DFT results

Ca7Sn2Bi2 (No. 166) (temperature: 900, bands: hse06, doping: 19) was studied in Boltzmann transport in two models of scattering (r2SCAN's bands fitted to HSE06's, with spin-orbit coupling), where its two-signed Seebeck coefficient S (T = 900 K) equals 33 μV K⁻¹. Within Boltzmann transport in two models of scattering (r2SCAN's bands fitted to HSE06's, with spin-orbit coupling), ThZr6Ni7In3PbBi3 (No. 146) (temperature: 900, bands: hse06, doping: 19) is found to have a two-signed Seebeck coefficient S (T = 900 K) of -149 μV K⁻¹.